DFT results

compound, space group, system, functional, r2SCAN Tc for p-type doping of 0.1 holes per atom [K], superconducting Tc from an anisotropic r2SCAN calculation at a hole concentration of 0.1 per atom [K], r2SCAN electron-phonon coupling constant λ at a doping of 0.1 holes per atom, r2SCAN ωln for hole doping of 0.1 per atom [meV]
B1 C1 Li1, No. 194, "carriers: holes, per-atom: 0.1", r²SCAN, 45.2, 90.4, 0.93, 61.9
B1 C1 P1 Si1, No. 160, "carriers: holes, per-atom: 0.1", r²SCAN, 1.5, 1.8, 0.37, 57.4
Mo3 Na1 Se2 Tc3 Te6, No. 146, "carriers: holes, per-atom: 0.1", r²SCAN, 24.1, 23.5, 2.09, 11.2
As1 P7, No. 146, "carriers: holes, per-atom: 0.1", r²SCAN, 15.1, 15.6, 1.22, 13.3
In1 Ir1 Na2 S4, No. 166, "carriers: holes, per-atom: 0.1", r²SCAN, 20.3, 28.8, 1.22, 18.0
As4 Be1 Cd1, No. 22, "carriers: holes, per-atom: 0.1", r²SCAN, 20.2, 20.4, 1.80, 10.9
H1 Sc1 Te1, No. 187, "carriers: holes, per-atom: 0.1", r²SCAN, 14.2, 14.6, 0.88, 23.6
ordered SiAs0.5P0.5, No. 160, "carriers: holes, per-atom: 0.1", r²SCAN, 0.5, 2.4, 0.39, 17.6
CdZnP4, Pc, "carriers: holes, per-atom: 0.1", r²SCAN, 15.0, 16.6, 1.09, 16.2
cinnabar-type HgSe, -, "carriers: holes, per-atom: 0.1", r²SCAN, 0.0, 0.0, 0.31, 5.9
Ag1 B2 Li1 S4, No. 82, "carriers: holes, per-atom: 0.1", r²SCAN, 1.0, 1.1, 0.50, 9.3
Hf1 N4 Zr2, No. 122, "carriers: holes, per-atom: 0.1", r²SCAN, 5.3, 5.2, 0.55, 31.7
N4 Si2 W1, No. 160, "carriers: holes, per-atom: 0.1", r²SCAN, 30.8, 30.0, 1.17, 29.9
Au2 Be1 S4 Si1, No. 23, "carriers: holes, per-atom: 0.1", r²SCAN, 0.0, 0.0, 0.14, 9.7
Bi1 Mg6 N2 Sb1, No. 225, "carriers: holes, per-atom: 0.1", r²SCAN, 4.6, 5.8, 0.56, 25.1